DFT results

* tetragonal TiNi2Ga in P4/mmm: PET-OMat-S (machine-learned potential) (remark: without LO-TO splitting) top zone-centre optical mode 282 1/cm
* tetragonal TaPdAl in I4mm: r2SCAN+D3(BJ) enthalpy of formation -0.6 eV atom⁻¹
* BaPdO3 in P63mc, +2.4% uniaxial strain along [11-20], other dimensions held: GW (G₀W₀@HSE06) computed minimum vertical band gap 4.106 eV
* tetragonal Co5NiAl2 in I4/mmm: PBEsol average volume per atom 11 A^3/atom
* tetragonal Rb2VF4 in I4/mmm, +1% biaxial strain in the (001) plane, other dimensions held: r2SCAN+D3(BJ) maximum local spin moment 2.413 μB, E(ε) − E(0) 1.438 meV/atom, mean biaxial stress (tension positive) 1.330 GPa
* tetragonal Dy2ScInO in P4/mmm: WC (remark: doubtful) density of states N(E) averaged over approximately EF ± 0.2 eV 6.188 states/eV per atom
* α-tin, -3% uniaxial strain along [110]: PBEsol density of states N(E) averaged over approximately EF ± 0.2 eV 0.076 states/eV per atom, E(ε) − E(0) 5.220 meV/atom, uniaxial stress (tension positive) -1.593 GPa
* Ta3Al5 in Pmmm: MACE-MPA-0 (machine-learned potential) incompressibility 167 GPa